With DFT (r2SCAN), we obtain for NiAuTe4 (P2/m) a D(E) averaged from about 0.4 eV below to about 0.4 eV above EF of 0.499 states/eV per atom. With hybrid DFT (HSE06), we obtain for neutral Vac_Al in Ga2AlNAs2 (Cm) (36-atom cell) a D(E) averaged from about 0.4 eV below to about 0.4 eV above EF of 0.164 states/eV per atom. With r2SCAN+SOC, we obtain for Cr_Si in ditantalum silicide (I4/mcm) (1 in 8) a D(E) averaged from about 0.4 eV below to about 0.4 eV above EF of 0.571 states/eV per atom. With HSE03, we obtain for Zr5NbBC4 (C2/m) a D(E) averaged from about 0.4 eV below to about 0.4 eV above EF of 0.269 states/eV per atom and a mixing energy relative to Zr5NbC5 and Zr5NbB5 in the C2/m structure of -26.84 meV per atom.